## zinc-blende boron monophosphide, interstitial Fe atom
r2SCAN results
nearest-neighbour Fe–B distance, charge state +1: 2.03 angstrom